Calculated properties

r2SCAN+rVV10 run on Y6Bi3SbAs2 (C2/m) finished: DOS(EF) (with SOC) = 0.15 per eV per atom
r2SCAN run on Ag2AuSb (P4/mmm) finished: DOS(EF) (with SOC) = 0.30 per eV per atom
r2SCAN run on Sr3IrZn3 (C2/m) finished: DOS(EF) (with SOC) = 0.59 per eV per atom
r2SCAN run on HfTi5Fe6 (Cmmm) finished: DOS(EF) (with SOC) = 0.17 per eV per atom, atomization energy per atom with SOC = 4.93 eV/atom
r2SCAN run on Sr4IrZn3 (Pmm2) finished: DOS(EF) (with SOC) = 0.64 per eV per atom
r2SCAN run on K8Tl11 (R-3c) finished: DOS(EF) (with SOC) = 0.46 per eV per atom
r2SCAN run on GdY2Rh2PdTl3 (Amm2) finished: DOS(EF) (with SOC) = 0.57 per eV per atom
r2SCAN run on MnPd8Pt2 (C2/m) finished: DOS(EF) (with SOC) = 1.20 per eV per atom
r2SCAN run on URu6P4 (P-6m2) finished: DOS(EF) (with SOC) = 0.64 per eV per atom
r2SCAN run on SrScPt2Ga4 (Amm2) finished: DOS(EF) (with SOC) = 0.49 per eV per atom
r2SCAN run on Ba2Pd4PtSb3 (P-4m2) finished: DOS(EF) (with SOC) = 0.59 per eV per atom
r2SCAN+rVV10 run on In2GaBi2 (Ibam) finished: DOS(EF) (with SOC) = 0.41 per eV per atom